Q: What does GGA-PBEsol give for N8TeWZn6 [Pm, no. 6] (-2.4% [001] uniaxial strain)?
A: The longest distance from N to its first shell of neighbours is 2.046 Å and the mean transverse strain is 0.728 %.

Task: estimate the r²SCAN result for La3Ru8B6 [Fmmm].
Answer: longest distance from La to its first shell of neighbours 3.686 Å

Task: estimate the GGA-PBEsol result for NbS5Ta [I4mm, no. 107].
Answer: density of states within about 0.2 eV of the Fermi level 0.439 states/eV per atom

Task: estimate the PBE+U result for KNaCrO3 [C2/c].
Answer: magnetic moment 0.33 μB per atom

Q: What does PET-OMAD-S (machine-learned potential) give for Zn5S3SeTe [C2221]?
A: The formation energy is -0.68 eV per atom.

Task: estimate the HSE result for ordered HfS1.5Se0.5 [P3m1, no. 156] ((0001) plane strained biaxially by -1.5%).
Answer: theoretical band gap 0.93 eV

Q: What does GW (G0W0@PBEsol) give for NaInW2O8 (sodium indium tungstate) [P2, no. 3]?
A: The theoretical smallest direct gap is 4.626 eV.

Q: What does r²SCAN give for Ge2PdPt3Si2 [Pm, no. 6] (+1.6% strain along [001], no Poisson relaxation)?
A: The mean distance to the nearest neighbour is 2.440 Å, the shortest distance from Ge to its first shell of neighbours is 2.492 Å and the longest distance from Ge to its first shell of neighbours is 2.972 Å.

Task: estimate the GGA-PBE result for AuMg2Ni [P4/mmm, no. 123] ((110) plane strained biaxially by -0.5%).
Answer: volume 16.2 Å³ per atom

Q: What does optB86b-vdW give for NbSSe [P-3m1, no. 164]?
A: The density of states within about 0.2 eV of the Fermi level is 0.908 states/eV per atom.

Task: estimate the GGA-PBE result for CGeSi2 [P3m1, no. 156].
Answer: volume 15.5 Å³ per atom

Q: What does vdW-DF-C09 give for In4SSeTe2 [P3m1, no. 156] ((0001) plane strained biaxially by -1.5%)?
A: The hole mass (harmonic mean over directions) is 0.199 m_e, the energy relative to the unstrained cell is 3.142 meV/atom and the mean in-plane stress, positive in tension is -1.057 GPa.

Task: estimate the LAK result for Ag2PdSn [Pm, no. 6] ((100) plane strained biaxially by -1%).
Answer: theoretical band gap 0.00 eV

Task: estimate the LAK result for Cd6SSe5 [P3m1].
Answer: theoretical smallest direct gap 1.366 eV

Q: What does GGA-PBE give for ordered Zr0.25Hf0.75O2 [P2/m, no. 10]?
A: The theoretical smallest direct gap is 3.752 eV.

Q: What does GGA-PBEsol give for KLiTe [P4/nmm, no. 129] (remark: without LO-TO splitting)?
A: The highest zone-center phonon is 349 cm⁻¹.